CH<sub>3</sub>N(CH<sub>2</sub>)CH<sub>3</sub> on the (110) surface of molybdenum; rev-vdW-DF2; shortest C-Mo distance (adsorbate C, surface Mo): 2.30 Å; shortest N-Mo distance (adsorbate N, surface Mo): 2.24 Å; r<sub>max</sub>(C–N), adsorbate-internal bonds: 1.50 Å